Calculated properties

[r2SCAN] rhombohedral CuMgTi(PO4)3 [R3c]: electrons per atom (filled shells, O 2p) = 5.0, band centre from the valence band top (filled shells, O 2p) = -3.10 eV
[r2SCAN+rVV10] rhombohedral PaHSBr [R3m]: calculated band gap with spin-orbit coupling = 0.00 eV